Computed values

adsorbed Cr monomer at a type-B step (triangular microfacet) on Au(111) by GGA-PBEsol => energy change on moving from the terrace to the foot of the step -0.770 eV